bare (010)-oriented β-Ga2O3 surface, surface Ga atom (bonded to 3 O, and to As of the adsorbate; level with the adsorbate-free surface's top heavy atom; one of 2 alike) beside reacted AsH3 (split into AsH2 (on Ga) and H (on O)), surface coverage 0.73 nm⁻² by PBEsol ΔSCF on r2SCAN+rVV10 geometries (remark: its lab check passed, but had no case like this; the surface is metastable, as it has a lower form; its calibration, in a metal, may not carry over; other products may be lower) → core-level Ga 2p3/2 binding energy (from the vacuum level of the adsorbate-free surface, calibrated to one measured line) 1122.72 eV
amorphous InGaZnO4 with 6.9 OH per nm², surface Ga atom (bonded to 4 O; 4.7 Å below the adsorbate-free surface's top heavy atom) beside the adsorbed product of the step O-Sn(OMe)3* + H2O → O-Sn(OH)(OMe)2* + MeOH (earlier: Sn(OMe)4 monomer binds at O-H and loses OMe as MeOH), coverage 0.86 per nm² by PBEsol ΔSCF on r2SCAN+rVV10 geometries (remark: its lab check passed, but had no case like this; one small patch, and a learned potential made the glass; the surface is metastable, as it has a lower form; its calibration, in a metal, may not carry over; the product may have lower forms) → core-level Ga 2p3/2 binding energy (from the vacuum level of the adsorbate-free surface, calibrated to one measured line) 1121.46 eV
clean GaAs(110), surface Ga atom (bonded to 3 As, and to O of the adsorbate; 0.4 Å below the adsorbate-free surface's top heavy atom; one of 3 alike) beside reacted N2O (split into N2 (with no bond to the surface) and O (on Ga)), surface coverage 0.74 nm⁻² by r2SCAN ΔSCF on r2SCAN+rVV10 geometries (remark: its lab check passed, but had no case like this; its calibration, in a metal, may not carry over; other products may be lower) → core-level Ga 2p3/2 binding energy (from the vacuum level of the adsorbate-free surface, calibrated to one measured line) 1121.84 eV